HSE gives O_i near the a-ZrO2/a-SiO2 interface (0.4 Å past interface 1 into the amorphous ZrO2, for q = +2 bound to 1 O + 1 Zr, for q = -2 bound to 1 Si + 1 Zr) (remark: one site in one model; a metastable level; includes a wider rearrangement of the stack; not converged with the cell's size; this method missed its lab check; includes rebonding) a vertical transition level relative to the a-ZrO2 valence band maximum, q = -1 → -2 of 2.92 eV, a structural relaxation energy after vertical charging, q = -1 to q = -2 of 1.80 eV and an offset ΔQ of the potential energy minima in the configuration coordinate diagram, -1/-2 of 9.7 amu^½ Å.